- Sn3Ge5Se7Te (space group Pm), +5.4% shear strain between [100] and [010]: LDA (remark: doubtful: the gap is so narrow that the bands may be inverted) average electron effective mass 0.15 m0